When RbLi2As in R-3m is calculated with vdW-DF2, the theoretical min. direct gap is 0.183 eV.